Calculated properties

At the r2SCAN level, MgNiIn2 [Cmcm] shows a states at the Fermi level of 0.34 per eV per atom.
At the r2SCAN level, orthorhombic ZrRh6Al5 [Cmmm] shows a states at the Fermi level of 0.29 per eV per atom.
According to r2SCAN, monoclinic AgAu5Sn [C2/c] has a states at the Fermi level of 0.25 per eV per atom.
At the r2SCAN+rVV10 level, Ag3TiSe4 [P-43m] shows a states at the Fermi level of 0.61 per eV per atom.
According to r2SCAN, trigonal BaEuZn2O2Se2 [P3m1] has a states at the Fermi level of 0.21 per eV per atom.
At the r2SCAN level, triclinic Ag8InAl2 [P-1] shows a states at the Fermi level of 0.25 per eV per atom.
At the r2SCAN level, orthorhombic LaAu5Ga3 [Cmcm] shows a states at the Fermi level of 0.32 per eV per atom.
At the r2SCAN+rVV10 level, monoclinic Pd5PtSe12 [C2/m] shows a states at the Fermi level of 0.29 per eV per atom.